r²SCAN run on La2Y3LuO9 in P3m1, neutral La vacancy (site 1 of 2), 45-atom cell, from the pure elements finished: E_form = 13.65 eV
r2SCAN+D3(BJ) run on AuPtCa4 in P4/mmm, No. 123, (101) facet, 16.2 Å thick film finished: DOS within ~0.2 eV of EF = 0.386 states/eV per atom
PET-OMat-S (machine-learned potential) run on D03-ordered AlFe3, ruthenium substitutional on iron (RuFe) (next to 8 Fe), 1 of 24 replaced finished: substitution energy = 0.66 eV
MACE-MPA-0+D3(BJ) (machine-learned potential) run on Sb4TeSe3Br4 in P3m1 finished: GH = 9.70 GPa, modulus of elasticity (Hill average) = 25.18 GPa, stiffness matrix element C11 = 46.42 GPa, stiffness matrix element C12 = 22.57 GPa, stiffness matrix element C13 = 11.05 GPa, stiffness matrix element C33 = 22.30 GPa